Calculated properties

YReC [P42/mmc]; r2SCAN+rVV10, for the best-conducting or the mean polarisation; lowest plasmon resonance energy (max-conductivity or avg. polarization): 17.89 eV
Al$_2$Mg [I4$_1$/amd]; r2SCAN, for the best-conducting or the mean polarisation; lowest plasmon resonance energy (max-conductivity or avg. polarization): 14.41 eV